DFT results

We ran r2SCAN+rVV10 shifted to the HSE06 gap on Cs2PtI2Cl4 (I4/mmm) and found that its refractive index extrapolated to infinite wavelength is 3.78 and its index of refraction n for 589 nm light is 1.52.